crystal & symmetry & system & theory & remark & highest zone-center phonon [cm-1] \\
\hline
Ba$_{4}$PBiO & I4mm & shear strain of +1.5% between the [100] and [001] directions & HSEsol & without LO-TO splitting & 292 \\